First-principles data

* CuAu-I ordered InGaAs2 in P-4m2, Si on Ga's site, In and Ga in alternate (001) planes (the real alloy is mostly random), charge +1, D2d symmetry, local vibrational mode: the highest of 2, 2-fold degenerate: r2SCAN meta-GGA harmonic frequency 353 cm⁻¹, harmonic wavenumber for a supercell of 64 lattice sites with single-k-point sampling 355 cm⁻¹, wavenumber ν̃ in the harmonic approximation (Si-30 replacing Si-28 on the defect's Si site) 343 cm⁻¹
* amorphous In-Zn-O with In:Zn = 2:1, Zn atom (neighbours O at 1.96, 1.97, 2.01 and 2.02 Å; nearest metal Zn at 2.75 Å; 2.35 Å from the defect) at interstitial H (charge +1; as a hydroxyl; nearest metals Zn at 2.3 Å, In at 2.6 Å, In at 2.7 Å, In at 2.7 Å and In at 2.8 Å): LAK on r²SCAN geometries (remark: such values missed their lab check; a learned potential made the glass; the structure isn't a minimum in HSE06) QCC C_Q for Zn-67 -15.5 MHz, quadrupolar asymmetry 0.15
* third intermediate in the aqueous oxidation of the Ge-Si bond of Ge(OH)3-SiH3 (a cluster model of SiGe) by H2O2 with HCl, 3 further explicit waters, etchant at 1 mol/L, its parts already together, multistep oxidation; at this point: with the bond broken and nothing in its place: B3LYP-D4/C-PCM Ge-Si bond distance (bond to the leaving group) 5.571 Å
* transition state in the aqueous cleavage of Cd-S in the Cd(OH)(H2O)2-SH model cluster of CdS by the OH⁻ ion, 3 further explicit waters, etchant at 1 mol/L, hydrolysis; at this point: Cd-O forms and Cd-S breaks: ωB97M-V/SMD//B3LYP-D4 Cd-S Wiberg bond order (bond to the leaving group) 0.04, IAO net charge q(Cd) of the central atom 1.53 e, IAO charge on the leaving S -0.83 e, Wiberg bond order of the Cd–O bond being formed 0.10
* diamond(100)-(2×1), with one H on each dimer atom, after replacing 11.9 H per nm² by Br, reaction H(surface) + 1/2 Br2(g) → Br(surface) + 1/2 H2(g), 1.01 nm^2 surface supercell: rev-vdW-DF2//r²SCAN+rVV10 (remark: r2SCAN+rVV10 missed its lab check on metals; a rebuilt layer, which a real surface needn't reach) avg. reaction energy, zero to current coverage 1.26 eV
* short-circuited Ir/o-Hf0.5Zr0.5O2/Ir heterostructure (polar Pca2_1 phase, all layers (111)-oriented), 6 cation planes thick, ordered alloy, fcc Ir strained to fit the film, abrupt single-domain model, polarization counted from cubic fluorite, with 1/2 F added for each outermost cation at its top interface, polarized away from the top interface: TASK on r²SCAN+rVV10 geometries (remark: not checked against measurements) through-thickness electric field in the film (positive along P, negative against it) -0.3 MV/cm
* reaction Si(CH3)2(NH2)-NHSiH3 + HF + H3PO4 (aq, Si-N cleavage, SiCN cluster model), explicit solvation by 3 extra waters, 1 molar etchant in preassociated form, associative channel: ωB97M-V/SMD//B3LYP-D4 (remark: this method missed its lab check) ΔG of the reactant complex vs. separated reactants (25 °C) -25.4 kJ mol⁻¹, Gibbs energy of activation for TS1 measured from the separated reactants (Si-F formation and H transfer, 25 °C) 3.8 kJ mol⁻¹, G(first intermediate, adduct) − G(separated reactants) at 25 °C -22.0 kJ mol⁻¹, Gibbs free energy of the second intermediate (adduct) relative to the separated reactants at 25 °C -44.9 kJ mol⁻¹, Gibbs free energy change from the separated reactants to the product complex at 25 °C -52.2 kJ mol⁻¹
* Zr-doped layered hexagonal Al0.75Sc0.25N with charge-compensating cation vacancies (Zr on 6.25%, vacancies on 2.08% of cation sites), layers held flat, film constrained in plane to the (0001) net of the wurtzite phase, equibiaxial strain +3%, alloy modeled by one Al32Sc12Zr3N48 SQS: HSE06 on r²SCAN+rVV10 geometries (remark: not checked against measurements) valence band maximum relative to that of the wurtzite film, aligned at the anions 0.64 eV, anion-aligned CBM shift from the wurtzite film -0.15 eV
* Al2Pt in No. 225, substitutional Cu impurity at the Al site, rich limits from the elemental reference phases or the onset of spontaneous vacancy formation, neglecting secondary compound phases: RPBE on r²SCAN geometries (remark: not checked against measurements) solution energy of Cu under Pt-rich conditions, relative to bulk Cu -0.07 eV, solution energy of Cu under Al-rich conditions, relative to bulk Cu 1.25 eV
* a free-standing (101) film of 8 cation layers cut from polar orthorhombic (Pca21) Hf0.5Zr0.5O2, polar axis c, Hf and Zr in alternate planes, with 3 HF taken up on each face per 37 Å² cell: r²SCAN+rVV10 (remark: not checked against measurements; it may have no barrier to the lower form; only metastable) relative change in interlayer spacing from the bulk value for cation layers 1 and 2 (layer 1 at the positive face of the polarisation) -4.7 %, relative change in interlayer spacing from the bulk value for cation layers 2 and 3 (layer 1 at the positive face of the polarisation) 2.1 %, relative change in interlayer spacing from the bulk value for cation layers 3 and 4 (layer 1 at the positive face of the polarisation) 1.6 %, relative change in interlayer spacing from the bulk value for cation layers 4 and 5 (layer 1 at the positive face of the polarisation) 0.8 %, relative change in interlayer spacing from the bulk value for cation layers 5 and 6 (layer 1 at the positive face of the polarisation) 1.3 %, relative change in interlayer spacing from the bulk value for cation layers 6 and 7 (layer 1 at the positive face of the polarisation) 0.6 %
* Fe in No. 229, cleavage along a (100) plane doped with Sb at Fe sites, Sb areal density 3.22 nm⁻², i.e. 1 per 4 in-plane primitive cells, uncharged cell, interlayer spacing 1.39 Å at the cut: r²SCAN on rescaled PBEsol geometries (remark: the same calculation in PBEsol missed its lab check) change in relaxed cleavage energy per antimony atom (energy of segregation from the crystal to the cleaved surface, negative means embrittlement) -2.17 eV, relative shift of the relaxed separation work from the pure-crystal value -22.2 %
* activated complex of the insertion SiCl(CH3)3(g) + SiF2(g) → CH3SiCl(CH3)SiF2CH3(g), reaction path with spin multiplicity 1: ωB97X-D3(BJ) imaginary frequency ν‡ (absolute value) 310 cm⁻¹, net Hirshfeld charge on the first reactant moiety 0.03 e
* aqueous cleavage of the B-O bond of B(OH)F-OSi(OH)3 (a cluster model of borosilicate glass) by OH⁻ with N(CH3)4⁺, explicit solvation by 3 extra waters, 1 molar etchant in preassociated form, associative channel: ωB97M-V/SMD//B3LYP-D4 (remark: this method missed its lab check) Gibbs free energy of activation ΔG‡ at 25 °C for the greatest climb from the reactants or any previously reached minimum 56.6 kJ mol⁻¹, log₁₀(k_TST/s⁻¹) per bond (25 °C, [preassociated etchant] = 1 M) 2.9
* reconstructed amorphous Al2O3 with F, one impact of a neutral 25 eV H atom, normal incidence, impact parameters 1.32 Å to F (0.7 Å above the surface) and 1.45 Å to Al (0.5 Å below), slab at 0 K, depth measured from the topmost host atom, positive inward: r²SCAN molecular dynamics (remark: one trajectory, not a mean; a learned potential made the glass) slab kinetic energy at 0.1 fs 0.00 eV, slab kinetic energy at 1 fs 0.00 eV, slab kinetic energy at 2 fs 0.00 eV, slab kinetic energy at 2.9 fs 0.00 eV, slab kinetic energy at 3.8 fs 0.00 eV, slab kinetic energy at 4.7 fs 0.01 eV
* aqueous oxidation of the Si-Si bond of SiH2(NH2)-SiH3 (a cluster model of silicon-rich nitride) by HO2⁻, 3 additional explicit water molecules, 1 M etchant, stepwise oxidation: LC-ωPBE-D3(BJ)/SMD//B3LYP-D4 (remark: this method missed its lab check) ΔG of the reactant complex vs. separated reactants (25 °C) 14.1 kJ mol⁻¹, activation free energy from the separated reactants to the first transition state (Si–O bond formation) at 25 °C 33.0 kJ mol⁻¹, ΔG(IM1) vs. separated reactants (bond intact, 25 °C) 24.5 kJ mol⁻¹, ΔG‡_TS2 vs. infinitely separated reactants, Si-O formation with Si-O scission, 25 °C 43.9 kJ mol⁻¹, Gibbs free energy of the second intermediate (adduct) relative to the separated reactants at 25 °C 16.2 kJ mol⁻¹, Gibbs energy of the third transition state relative to the separated reactants (Si-O forms, Si-Si breaks and O-O breaks, 25 °C) 62.7 kJ/mol
* amorphous In-Zn-O with In:Zn = 1:3, O atom (bonded to 1 In and 3 Zn; 2.49 Å from the defect) at an O vacancy holding one H (charge -1; as H on metal; the missing O was bonded to 2 In and 2 Zn; nearest metals Zn at 1.9 Å, In at 1.9 Å, Zn at 2.1 Å, In at 2.4 Å and Zn at 2.7 Å): r2SCAN meta-GGA (remark: not checked against measurements; a learned potential made the glass; it may ionize in a larger cell; metals trap two of the electrons, and in HSE06 such forms are almost never as stable as charge +1; without the cell's charged background, about 0.2 eV higher per unit of positive charge; with the core hole its sign may differ) initial-state O 1s core-level binding energy shift relative to the O average in the defect-free film 0.25 eV, initial-state O 1s core-level binding energy shift relative to the same atom in the defect-free structure -0.11 eV
* β-ZrF4(100), ligand transfer F* + In(CH3)3 → CH3* + InF(CH3)2, which hands CH3 to a top Zr atom (originally bonded to 6 F), 1.54 nm² cell: HSE06-D3(BJ)//r²SCAN+rVV10 (remark: not checked against measurements) ΔE of the deepest bound state found vs. the separated reactants -1.37 eV, ΔE (most strongly bound state found → separated products) 2.41 eV
* first intermediate in the aqueous cleavage of the Si-O bond of Si(OH)3-OB(OH)3⁻ (a cluster model of borosilicate glass) by HF with H3PO4, 3 further explicit waters, etchant at 1 mol/L, its parts already together, associative path; at this point: adduct: ωB97M-V/SMD//B3LYP-D4 Si-O Wiberg bond order (bond to the leaving group) 0.55, IAO net charge q(Si) of the central atom 1.91 e, IAO charge on the leaving O -0.87 e, Si-F Wiberg bond order (new bond) 0.48
* Ce-substituted Pca2₁ HfO2, 12.5% of cation sites, (111) epitaxial film, biaxial strain of +2%, alloy modelled by one Hf28Ce4O64 SQS, spatially uniform switching where the spacer layers turn polar and the polar layers turn into spacers: HSE06 on r²SCAN+rVV10 geometries (remark: another path to the same state is lower) calculated band gap (at the transition state) 4.02 eV
* interstitial Si near the interface of SiO2 on Si3N4, 2.4 Å into the amorphous Si3N4 from interface 1, bonded to 2 N + 1 O + 1 Si at charge +2, bonded to 2 N + 1 Si at charge -2: HISS (remark: one site in one model; includes a wider rearrangement of the stack; the defect moves or rebonds away from this site; the same calculation in HSE06 missed its lab check) effective correlation energy U_eff at charge state +1 0.84 eV
* RhSi in Pnma, Zn migration by the interstitial mechanism, axes b < a < c: r2SCAN meta-GGA QTAIM (Bader) net atomic charge of Zn at the saddle point 0.34 e, magnetic moment of Zn at the transition state 0 μB, V_rel (saddle point) 16.8 Å³, closest Zn-Si contact in the saddle-point configuration 2.37 Å, closest Zn-Rh contact in the saddle-point configuration 2.37 Å
* reactant complex of the gas-phase ligand exchange Rh(EtCp)(chd) + AlCl3 → Rh(chd)Cl + Al(EtCp)Cl2, singlet; chd: 1,3-cyclohexadiene: r²SCAN-D4//ωB97X-D3(BJ) (remark: not checked against measurements) ΔH(298 K) relative to separated reactants -86.0 kJ mol⁻¹
* Mo substituting for Ni at the coincidence interface of NiAl(110) with Ru(0001), one solute atom per 0.93 nm², matched at 8:15 surface cells, rotated by 30°, Ru strained by -0.2% and -2.2%: r2SCAN meta-GGA (remark: not checked against measurements; an idealized interface, with no sites tried inside the Ru; the conductor would break within itself first) free-surface segregation energy of a solute on the Ru fracture surface relative to substitution in bulk NiAl, negative if bound 0.36 eV
* bare Cu(100), F atom (bonded to 2 Cu of the surface; F-surface Cu 2.01 Å) of reacted SF6 (split into F3S (with no bond to the surface) and 3 × F (on Cu)), coverage 0.99 per nm²: RPBE ΔSCF on r²SCAN+rVV10 geometries (remark: its lab check passed, but had no case like this; other products may be lower) F 1s BE (vs. EF, one-point calibration to experiment) 683.01 eV